Q: What does DFT (r2SCAN) give for ZrSi (Fm-3m)?
A: The calculated E$_g$ is 0.00 eV.
In experiments on ZrSi (phase not stated), the band gap is 0 eV (metallic, no gap).

Task: estimate the hybrid DFT (HSE06) result for Sc2Ge2O7 (I-42d).
Answer: calculated E$_g$ 5.62 eV

Task: estimate the r²SCAN+rVV10 result for K$_2$NaInAs$_2$ (#72).
Answer: calculated E$_g$ 1.18 eV

Q: What does r²SCAN+rVV10 give for Ba$_2$ZnSe$_3$ (#62)?
A: The calculated E$_g$ is 2.06 eV.

Q: What does GW (G0W0@r²SCAN) give for Na$_3$NbO$_4$ (#31)?
A: The calculated E$_g$ is 6.84 eV.

Task: estimate the DD-r²SCANH with spin-orbit coupling result for AgAlTe$_2$ (#115).
Answer: calculated E$_g$ 1.51 eV
Experimentally, AgAlTe2 (chalcopyrite, I-42d) has a band gap of 2.2 eV.

Task: estimate the r²SCAN+rVV10 result for GaSn$_2$Br$_5$ (#14).
Answer: calculated E$_g$ 2.60 eV

Q: What does hybrid DFT (HSE06) give for BiCuBr (#166)?
A: The calculated E$_g$ is 0.68 eV.